DFT results

## junction between In0.6875Ga0.3125As0.5625P0.4375 and Al0.625In0.375As, coherently strained to (001)-oriented InP
HSE06 + spin-orbit coupling results
electron barrier from the first layer into the second: 0.599 eV
hole barrier from the first layer into the second: 0.127 eV
computed first layer's gap: 0.884 eV
computed second layer's gap: 1.611 eV

## junction between InSb0.25As0.75 and AlSb, coherently strained to (001)-oriented GaSb
HSE06 + spin-orbit coupling results
electron barrier from the first layer into the second: 1.324 eV
hole barrier from the first layer into the second: 0.074 eV
computed first layer's gap: 0.059 eV
computed second layer's gap: 1.456 eV

## junction between Al0.0625Ga0.9375As0.5625Sb0.4375 and In0.0625Al0.9375As0.8125Sb0.1875, coherently strained to (001)-oriented InP
HSE06 + spin-orbit coupling results
electron barrier from the first layer into the second: 0.252 eV
hole barrier from the first layer into the second: 0.552 eV
computed first layer's gap: 0.764 eV
computed second layer's gap: 1.568 eV

## junction between GaAs and GaAs0.375P0.25Sb0.375, coherently strained to (001)-oriented GaAs
HSE06 + spin-orbit coupling results
electron barrier from the first layer into the second: 0.245 eV
hole barrier from the first layer into the second: -0.433 eV
computed first layer's gap: 1.304 eV
computed second layer's gap: 1.116 eV